- sulvanite Cu<sub>3</sub>NbS<sub>4</sub>, temperature: 300, doping: 20: r2SCAN complexity factor (n-type, 10²⁰ carriers/cm³, 300 K) 3.0, best-to-worst-axis S²σ ratio at 300 K, at the electron concentration that maximises the best-axis S²σ 1.0, p-type Fermi surface complexity factor N<sub>v</sub>*K* at 10²⁰ cm⁻³ and 300 K 2.7, p-type power factor anisotropy at 300 K (best-axis peak over worst-axis value at the same doping) 1.0
- CoGa<sub>3</sub> (P4<sub>2</sub>/mnm), temperature: 300, doping: 20: r2SCAN complexity factor (n-type, 10²⁰ carriers/cm³, 300 K) 4.5, p-type Fermi surface complexity factor N<sub>v</sub>*K* at 10²⁰ cm⁻³ and 300 K 2.4, two-signed Seebeck coefficient S (T = 300 K) 0.0 uV/K